First-principles data

Q: What does r2SCAN give for S on P's site at the Ga core of the 30° Shockley partial in GaP (F-43m) (Burgers vector 1/6⟨112⟩, line along ⟨110⟩, glide plane (111), core structure: glide set, with its core atoms paired along the line, one defect per 15.4 Å of line)?
A: The nearest-neighbor distance of S at the dislocation core, charge state +1 is 2.39 Å, the Löwdin atomic charge of S at the dislocation core (defect charge state +1) is -0.08 e, the core-centre distance of the minimum-energy site, charge +1 is 3.0 Å and the percentage excess in Voronoi volume, in the pristine core, at its preferred site in charge state +1 is -0.7 %.